DD-PBE0 on HSE06 geometries gives F on O's site next to In on Hf's site in monoclinic HfO2 (P21/c) (charge +1, spin 1/2, on the O site with 3 Hf at a mean 2.08 Å, about C1 symmetry, nucleus: Hf with 7 O at 2.04 to 2.20 Å, 2.14 Å from the atom with the most spin) a net spin on the atom (in its Voronoi cell) of -0.015 electrons.